DFT results

USb2O6 in C2/m
functional: r²SCAN+rVV10
remark: without LO-TO splitting
highest phonon wavenumber at q = 0 (without LO–TO splitting): 803 cm-1

Be2TeSe in I-42d, electrons
functional: HSE06+SOC
thermoelectric power at 300 K and a carrier density of 1e+18 cm⁻³: -470 μV K⁻¹
thermoelectric power at 300 K and a carrier density of 1e+19 cm⁻³: -276 μV K⁻¹
thermoelectric power at 300 K and a carrier density of 1e+20 cm⁻³: -108 μV K⁻¹
thermoelectric power at 300 K and a carrier density of 1e+21 cm⁻³: -27 μV K⁻¹

TeSe2 in R-3m
functional: r²SCAN+SOC
remark: The undoped crystal's own electrons and holes change the coefficient by 10 μV/K or more up to 10¹⁹ per cm³ at 300 K, up to 10²⁰ at 600 K and up to 10²⁰ at 900 K, and the second set's often at heavier doping and lower temperature too. Those values, of which some even have their sign reversed, hang on the gap, and on giving electrons and holes the same relaxation time. r2SCAN usually makes a gap too narrow. HSE06 gives these bands a gap of 0.25 eV
undoped electrical conductivity over relaxation time along the a axis at 300 K: 0.18 ×10¹⁸ per Ω m s
undoped electrical conductivity over relaxation time along the a axis at 600 K: 1.6 ×10¹⁸ per Ω m s
undoped electrical conductivity over relaxation time along the a axis at 900 K: 4.5 ×10¹⁸ per Ω m s
σc/τ (undoped, 300 K): 0.16 ×10¹⁸ per Ω m s
σc/τ (undoped, 600 K): 0.98 ×10¹⁸ per Ω m s
σc/τ (undoped, 900 K): 2.2 ×10¹⁸ per Ω m s

Rh2Zn11 in I-43m, Rh 3d core level, reference: rhodium, in space group 225
functional: r²SCAN
core-level binding energy referenced to the Fermi level: 306.63 eV
ΔBE: -0.57 eV
initial-state contribution to the core-level shift: -0.86 eV
final-state contribution to the CLS: 0.28 eV